sinoite (Si2N2O), substitutional vanadium impurity at the Si site, charge -1, spin 1, about C1 symmetry, nucleus: O with 1 Si at 1.59 Å and 1 V at 1.81 Å, 1.81 Å from the atom with the most spin by r²SCAN on HSE06 geometries (remark: in a test radical the isotropic part was over 25% off the all-electron value) => Fermi contact hyperfine coupling a_iso of ¹⁷O 3.36 MHz, A_dip(¹⁷O) (A∥ = A_iso + 2A_dip) -1.00 MHz
intermediate in the aqueous oxidation of the Si-Ge bond of Si(OH)-Ge at a corner of a ten-atom cage cut from silicon and capped with H, as on a (111) face, with Si elsewhere (a cluster model of SiGe) by HO2⁻, 3 further explicit waters, etchant at 1 mol/L, multistep oxidation; at this point: adduct by B3LYP-D4/C-PCM => interatomic distance r(Si-Ge) for the bond to the departing group 2.888 Å
reaction Ni(CH2CHCH2)(Cp)* → Ni(CH2CHCH)(Cp)* + H* on Ni-terminated δ-Ni2Si(100) (axes b < a < c) precovered with 3.8 Cl per nm², 1.05 nm² cell by RPBE//rev-vdW-DF2 (remark: the barrier may be too high, as the path starts above the reactants' lowest state; the layer rearranges into a higher form than its reference, and a lower one may exist) => energy of the activated complex relative to the reactant in the gas phase 0.50 eV
Si0.5Ge0.5(100) with OH bonded to each dimer's Si and H bonded to its Ge, alternating from side to side along the dimer row, band of the bend of GeH bonded to three Si (2 modes per cell) at the reacting site before the step O-H* + HfCl4 → O-HfCl3* + HCl, 1.2 nm² cell by r²SCAN+rVV10 (remark: one random arrangement of the alloy) => harmonic frequency ω of the band's lowest-frequency mode 549 cm-1, highest harmonic frequency in the band 573 cm-1
the reaction N2H4* → 2 NH2* on Mo(321) precovered with 12.6 NH per nm², 1.11 nm² cell by optB88-vdW//rev-vdW-DF2 (remark: the same calculation in rev-vdW-DF2 missed its lab check on clean surfaces' barriers; the barrier may be too high, as the path starts above the reactants' lowest state) => Ea from the adsorbed reactant 0.52 eV, activation barrier for the back reaction starting from separately adsorbed products 4.46 eV, change in apparent activation energy relative to the clean surface, both measured from the gas phase 1.10 eV
w-AlN, Li_Al-Mg_Al associate, charge -1, spin 1, about Cs symmetry, nucleus: Al with 4 N at 1.87 to 1.91 Å, 5.0 Å from the atom with the most spin by r²SCAN on HSE06 geometries (remark: the isotropic part lacks core polarization) => isotropic hyperfine parameter a for ²⁷Al -11.7 MHz, ²⁷Al dipolar hyperfine coupling b (A∥ = a_iso + 2b) 0.51 MHz
diamond cubic Si (Fd-3m), Au_Si-Sb_Si associate, charge 0, spin 1, about C3v symmetry, nucleus: Si with 3 Si at 2.31 to 2.35 Å and 1 Au at 2.39 Å, 2.39 Å from the atom with the most spin, mean of 3 alike by r²SCAN on HSE06 geometries (remark: the ground state is unsure) => site spin magnetisation (Voronoi-cell integration) 0.247 electrons
AlH2(acac)* on Al-terminated NiAl(100), acac: acetylacetonate by r²SCAN+rVV10//rev-vdW-DF2 (remark: the same calculation in rev-vdW-DF2 missed its lab check; a bond is so stretched that an adsorbate may be little more than its pieces) => adsorption energy E_ads (negative = bound) -4.03 eV, reaction energy to form it from solid aluminum and gaseous CH4, H2O and H2 0.90 eV
monoclinic HfO2(001) after fluorination, with 7.6 F atoms/nm² in bridge sites, Si atom (bonded to 4 F, and to O of the surface) of intact adsorbed SiF4, coverage 0.95 per nm² by r²SCAN+rVV10 (remark: one of several forms of this termination; the surface is metastable, as it has a lower form; at best metastable, as a reacted form is lower) => smallest bond length d(Si–F) 1.57 Å, length of the longest silicon–fluorine bond 1.83 Å, d(Si–O_surf) 1.66 Å, Δz above the uppermost heavy atom of the adsorbate-free surface 1.2 Å
interstitial H at the interfaces of Si3N4 on both polar surfaces of GaN, 2.3 Å into the GaN from interface 1, the Ga face, (0001), of GaN against Si3N4, bonded to 1 N at charge +1, bonded to 2 Ga at charge -1 by TASK (remark: one site in one model; the same calculation in HSE06 missed its lab check) => trap energy ET − EV for the +1/-1 transition, with respect to the GaN valence band 2.39 eV
clean (110) facet of In0.5Ga0.5As, etch step CH3F(g) → CH3 (on 1 As) + F (on 1 Ga) (CH3F breaking its C-F bond), 1.46 nm² cell by r²SCAN+rVV10 (remark: the alloy is an ordered stand-in) => change in the slab's outward dipole per simulation cell on going from the unreacted surface to the saddle point 0.08 e Å, shift in the cell's outward dipole moment in the adsorbed-product state, referenced to the surface before the step -0.05 e Å
gaseous V(OMe)2, name: dimethoxovanadium by binary-encounter-Bethe (BEB) theory on G0W0 levels//ωB97X-D3(BJ) (remark: not checked against measurements) => total ionisation cross section σ_ion for 50 eV electrons 13.2 Å², total ionisation cross section σ_ion for 70 eV electrons 14.3 Å², total ionisation cross section σ_ion for 100 eV electrons 14.2 Å², total ionisation cross section σ_ion for 200 eV electrons 11.8 Å², total ionisation cross section σ_ion for 500 eV electrons 7.20 Å², total ionisation cross section σ_ion for 1000 eV electrons 4.44 Å²
a-SiOCN containing 11 at.% H (Si40O40N18C10H14 cell), reaction Si-O + HCl → Si-Cl + H-O of one molecule with one Si-O bond, at one 1.62 Å bond picked for a low transition state, with the attacked Si bonded to 3 O and 1 N, and the leaving O to 2 Si at an angle of 111° to the bond by rev-vdW-DF2 on r²SCAN+rVV10 geometries (remark: barely checked against measurements; the glass is a bond-switching model; probably about 0.2 eV too low, to judge by coupled cluster on molecules; the attacked bond doesn't fully break) => barrier height ΔE‡ relative to the infinitely separated molecule and glass 0.58 eV, energy barrier relative to the most stable pre-reaction complex at the bond 0.92 eV
amorphous In2O3, In atom (bonded to 5 O; 3.42 Å from the defect) at an O vacancy with one H 2.5 Å away (charge -1; as H on metal; the missing O was bonded to 3 In; the metals nearest to the vacant site are In at 1.7 Å, In at 2.0 Å, In at 2.5 Å, In at 3.3 Å and In at 4.0 Å) by r²SCAN (remark: not checked against measurements; a learned potential made the glass; it may ionize in a larger cell; metals trap two of the electrons, and in HSE06 such forms are almost never as stable as charge +1; without the cell's charged background, about 0.2 eV higher per unit of positive charge; with the core hole its sign may differ) => initial-state chemical shift of the In 1s binding energy from its mean in the defect-free film -0.39 eV, defect-induced initial-state shift in the In 1s binding energy of the same atom -0.09 eV
(101) surface of α-cristobalite SiO2 with 4.9 Q³ silanols/nm², band of the bend of OH bonded to Hf and Si (one mode per cell) at the reacting site after the step Hf-O-H* + HfCl4 → Hf-O-HfCl3* + HCl (earlier: HfCl4 binds at O-H and loses Cl as HCl, then H2O replaces the grafted group's Cl with OH, releasing HCl (three times)), 1.6 nm² cell by r²SCAN+rVV10 (remark: not checked against measurements; the product may have lower forms) => IR intensity per cell with the field normal to the surface 150 km/mol
the aqueous cleavage of the Si-N bond of SiF2-NH in the ring SiF2NH(SiH2NH)3 (a cluster model of silicon nitride) by water (helped by H3PO4), 3 further explicit waters, etchant at 1 mol/L, associative path by ωB97M-V/C-PCM//B3LYP-D4 (remark: this method missed its lab check) => free energy of the pre-reaction complex with respect to the isolated reactants at 25 °C 33.7 kJ/mol, Gibbs energy of activation Δ‡G for TS1 measured from the isolated reactants (formation of the Si-O bond, 25 °C) 36.9 kJ/mol, relative Gibbs energy of intermediate 1 (adduct, 25 °C, separated reactants = 0) 28.4 kJ/mol, G_rel of the 2nd TS (H transfer, 25 °C, reference: reactants at infinite separation) 38.2 kJ/mol, relative Gibbs energy of the adduct INT2 (25 °C, separated reactants as zero) 19.5 kJ/mol, free energy of the Si–O bond-forming transition state TS3 relative to the isolated reactants at 25 °C 50.4 kJ/mol
reaction Ti(N(CH3)2)3(Cp)* → Ti(N(CH3)2)2(Cp)* + N(CH3)2* on Si-terminated C54-TiSi2(111) precovered with 8.8 Cl per nm², 1.82 nm² cell by rev-vdW-DF2 (remark: this method missed its lab check on clean surfaces' barriers; the surface itself rearranges; the layer rearranges into a lower form than its reference; an adsorbed state may be short-lived; counts from the reactant's rearranged layer; the top may be too high, as its layer is in a higher form than the reactant's; may include a further rebuilding of the surface) => Ea from the adsorbed reactant 0.92 eV
alpha-Al2O3 (R-3c), point defect Tc_Al, charge +2, spin 1, about C1 symmetry, nucleus: O with 1 Tc at 1.87 Å and 3 Al at 1.91 to 2.11 Å, 1.87 Å from the atom with the most spin by PBEsol on HSE06 geometries => Fermi contact hyperfine coupling a_iso of ¹⁷O 0.34 MHz, A_dip(¹⁷O) (A∥ = A_iso + 2A_dip) -7.16 MHz, site spin magnetisation (Voronoi-cell integration) 0.099 electrons
shorted metal-ferroelectric-metal structure of Pca2_1 ZrO2(111) with Ru(0001) as top and bottom electrodes, 6 cation planes thick, hcp Ru strained to fit the film, abrupt single-domain model, polarization counted from cubic fluorite, with 1/2 O added and 1/2 H added for each outermost cation at its top interface, polarized toward the top interface, at the interface that the polarization points away from by r²SCAN+rVV10 (remark: not checked against measurements) => O(film)–Ru(electrode) contacts per unit interface area 10.9 per nm², smallest interatomic separation between film-side O and electrode-side Ru 1.97 Å, average length of interfacial contacts between O atoms of the film and Ru atoms of the electrode 2.17 Å, Zr(film)–Ru(electrode) contacts per unit interface area 30.6 per nm², smallest interatomic separation between film-side Zr and electrode-side Ru 2.98 Å, average length of interfacial contacts between Zr atoms of the film and Ru atoms of the electrode 3.42 Å
a-In–Ga–Zn–O with cation ratio In:Ga:Zn = 2:3:1, O atom (neighbours Ga at 1.91 Å (which has 4 O), Ga at 2.12 Å (4 O), In at 2.15 Å (5 O), In at 2.57 Å (6 O); 2.4 Å from the defect) at an O vacancy (charge 0; the missing O was bonded to 2 In and 2 Ga; nearest metals In at 1.9 Å, Ga at 1.9 Å, Ga at 2.4 Å, In at 2.4 Å and In at 3.6 Å) by HSE06 on r²SCAN geometries (remark: such values missed their lab check; a learned potential made the glass) => ¹⁷O quadrupolar coupling constant C_Q 3.73 MHz, η (EFG) 0.42
a-In-Ga-O (cation ratio In:Ga = 1:5), O atom (bonded to 1 In and 3 Ga at 1.82 to 2.28 Å), defect-free, quenched sample 7 by r²SCAN with semicore states (remark: such values missed their lab check; a learned potential made the glass; the sign means little, as η is near 1) => ¹⁷O quadrupolar coupling constant C_Q 4.29 MHz
a single Ag adatom at an A step (with a square microfacet) of Rh(111) by transition-state theory on RPBE with PBEsol's prefactor (remark: the same calculation in r2SCAN+rVV10 missed its lab check on barriers) => single-path hop rate of a step-attached adatom along the step foot at 25 °C 2.9e+08 s⁻¹, single-path hop rate of a step-attached adatom along the step foot at 100 °C 1.9e+09 s⁻¹, single-path hop rate of a step-attached adatom along the step foot at 250 °C 1.5e+10 s⁻¹, single-path hop rate of a step-attached adatom along the step foot at 400 °C 4.9e+10 s⁻¹
reactant complex of the gas-phase abstraction Cu(P(CH3)3)Cp + O → Cu(P(CH2)(CH3)2)Cp + OH, triplet by ωB97X-D3(BJ) => S − ΣS(free reactants) at 298 K, 1 bar -109.0 J/(mol K), Cu–O bond length (additional bond between the reactants) 1.85 Å, Mayer bond order for the additional inter-reactant Cu-O bond 0.87, net charge of the first reactant fragment from Hirshfeld population analysis 0.42 e, fragment spin population of reactant 1 0.91
gas-phase dissociation MnCp(CO)2(NCMe) → MnCp(CO)(NCMe) + CO, NCMe: acetonitrile by r²SCAN-D4//ωB97X-D3(BJ) (remark: not checked against measurements; the double hybrid and the other functionals disagree; a ground state's spin is unsure) => bond dissociation energy at 0 K 2.06 eV
a-Si4O5N2, reaction Si-O + H2 → Si-H + H-O of one molecule with one Si-O bond, at one 1.65 Å bond picked as typical, with the attacked Si bonded to 2 O and 2 N, and the leaving O to 2 Si at an angle of 139° to the bond, in the product by r²SCAN+rVV10 (remark: a learned potential made the glass) => Bader atomic charge Q of the attacked silicon centre 3.05 e, Bader charge of the leaving oxygen -1.46 e, q_Bader(attacking H of the molecule) -0.68 e, atoms-in-molecules (AIM) net charge of the transferred hydrogen 0.65 e
free-standing (101) slab of tetragonal (P42/nmc) ZrO2 with 6 cation layers, indexed on a 3.6 × 3.6 × 5.2 Å cell, with 2 H2O taken up on each face, doped with 1 La for Zr and 1 interstitial H per 45 Å² cell, dopants in the outermost cation layer by r²SCAN+rVV10 (remark: not checked against measurements; includes a lasting rearrangement of the host; sensitive to the arrangement of H) => doping-induced shift of the dopant-side vacuum level relative to the far-side vacuum level -0.52 eV
HfZrO4 (Pc), F_O-Sr_Hf associate, polar orthorhombic phase, Hf and Zr in alternate (001) planes, charge 0, spin 1/2, on the O site with 2 Hf and 1 Zr at a mean 2.11 Å, about C1 symmetry, nucleus: F with 1 Zr at 2.15 Å, 1 Hf at 2.17 Å, 1 Sr at 2.25 Å and 1 O at 2.35 Å, part of the defect, 5.23 Å from the atom with the most spin by HSE06 (remark: this charge is never the stable one; the defect's images may have set the spin's place; in a test radical the isotropic part was over 25% off the all-electron value) => principal value of A(¹⁹F) with the smallest magnitude -2.45 MHz, principal value of A(¹⁹F) with the second-largest magnitude -2.62 MHz, principal value of A(¹⁹F) with the largest magnitude 4.15 MHz, core spin-polarization component of the ¹⁹F isotropic HFCC -0.60 MHz
pristine Al(111), C atom (in CH3; bonded to 3 H, and to Al of the surface; one of 2 alike) of the adsorbed product of the step AlMe2* → AlMe* + Me* (earlier: AlMe3 monomer dissociates at its bond to Me), coverage 0.91 per nm² by PBEsol ΔSCF on r²SCAN+rVV10 geometries (remark: its lab check passed, but had no case like this; the product may have lower forms) => EB(C 1s) (EF = 0, calibrated to one experimental line) 283.23 eV
hydroxylated rutile SnO2(110), with 4.7 terminal OH and 4.7 bridging OH per nm², reaction O-H* + Ga(NMe2)3 → O-Ga(NMe2)2* + HNMe2 (first ligand exchange), 1.29 nm² cell by r²SCAN+rVV10 (remark: not checked against measurements; sensitive to the slab's thickness) => reaction energy after desorption of the gaseous product, relative to the separated reactants -0.60 eV, pre-desorption reaction energy, from separated reactants to adsorbed products -2.38 eV, desorption energy of the volatile product 1.78 eV
gaseous AgCl(N2), name: chloro(dinitrogen)silver by binary-encounter-Bethe (BEB) theory on G0W0 levels//ωB97X-D3(BJ) (remark: not checked against measurements) => peak electron-impact total ionization cross section (TICS) 12.2 Å², electron ionization (EI) cross-section peak energy 79 eV
a-In–Ga–Zn–O with cation ratio In:Ga:Zn = 1:4:1, Ga atom (with a share of the trapped electrons; neighbours O at 1.83, 1.90 and 1.91 Å; nearest metal In at 2.64 Å; 1.48 Å from the defect) at an O vacancy (charge 0; the missing O was bonded to 1 In, 1 Ga and 1 Zn; nearest metals Ga at 1.5 Å, In at 1.8 Å, Zn at 2.5 Å, Ga at 3.3 Å and Ga at 3.5 Å) by r²SCAN (remark: not checked against measurements; a learned potential made the glass; with the core hole its sign may differ) => initial-state chemical shift of the Ga 1s binding energy from its mean in the defect-free film -0.25 eV, defect-induced initial-state shift in the Ga 1s binding energy of the same atom 0.26 eV
CuZn (Pm-3m), in tension along [111], other stresses relaxed by RPBE (remark: not checked against measurements; in r2SCAN an instability sets in before the peak) => ε_eng at peak tensile stress 17.5 %